Cs2CuMnCl6 (space group I4/mmm), (100) surface, 14.4 Å film | r2SCAN+rVV10 | largest spin moment on one atom 4.374 μB